| Compound | Symmetry | System | Method | Remark | Result |
|---|---|---|---|---|---|
| rhombohedral BaTiO$_{3}$ | - | interstitial Mo | DD-RSH-CAM | a lower state may be missing; a charge may not be stable; the guest may have taken a host atom's site; this method missed its lab check on levels | 300 K emission peak width (FWHM) for capture of a VBM hole by the +4 charge state 0.72 eV |
| C-type Sc$_{2}$O$_{3}$ | - | substitutional K on the Sc site, at the 8a Wyckoff position with 6 O nearest neighbours, average distance 2.12 Å | hybrid DFT (HSE06) | a charge may not be stable | emission bandwidth at 300 K for electron capture by a center of charge -1 0.77 eV |
| Mg3CdTe4 | P-43m | Hf on Cd's site, an ordered alloy | DD-RSH-CAM | - | emission bandwidth at 300 K for electron capture by a center of charge +2 0.28 eV |
| GaAl$_{3}$P$_{4}$ | P-43m | substitutional Ni on the Al site, ordered alloy | DD-RSH-CAM | this method missed its lab check on levels | emission bandwidth at 300 K for electron capture by a center of charge 0 0.24 eV |
| InAl$_{3}$P$_{4}$ | P-43m | substitutional Fe on the In site, ordered alloy | hybrid DFT (HSE06) | this method missed its lab check on levels | emission bandwidth at 300 K for electron capture by a center of charge 0 0.23 eV |